Simulation summary

Q: What does r2SCAN+U give for monoclinic V7Li4O12 (space group P2_1, #4)?
A: The K0 is 151 GPa.

Q: What does PBEsol give for monoclinic Sn4Ni2Co (space group C2/m, #12)?
A: The volume is 17.4 Å³/atom.

Q: What does HSE06 give for hexagonal In2SrAs2 (space group P6_3/mmc, #194)?
A: The calculated smallest direct gap is 0.20 eV, the crystal density is 5.45 g cm⁻³ and the formation energy with respect to competing phases is -51 meV atom⁻¹.

Task: estimate the r²SCAN result for tetragonal AlCd2CuS4 (space group I-4, #82).
Answer: crystal density 4.27 g cm⁻³, formation energy with respect to competing phases 7 meV atom⁻¹ and E_coh per atom 3.56 eV per atom

Task: estimate the r²SCAN result for orthorhombic GdCN2F (space group Cmcm, #63).
Answer: largest local moment 6.88 μB, magnetization 0.00 T and energy of the lowest non-ferromagnetic order relative to the ferromagnetic state -1 meV per magnetic atom

Q: What does r2SCAN+U give for monoclinic Mo4GdRb5O16 (space group P2/m, #10)?
A: The MFP above which phonons contribute half of κL at 300 K from the Boltzmann transport equation with r²SCAN+U is 3.9 nm, the four-phonon contribution to the total scattering rate of heat-carrying phonons at 300 K (BTE, r2SCAN+U) is 33.7 % and the κL/κL,bulk for 50 nm grains at 300 K (r2SCAN+U) is 92.5 %.

Task: estimate the rev-vdW-DF2 result for tetragonal ZrMgN2 (space group I4_1/amd, #141).
Answer: volume 11.4 Å³/atom

Task: estimate the HSE06 result for MgCo2O4 (space group Fd-3m).
Answer: calculated energy band gap 4.17 eV